Computed values

Calculations on γ-titanium aluminide in No. 123 with optB88-vdW yield a density of states within about 0.4 eV of the Fermi level of 0.892 states/eV per atom.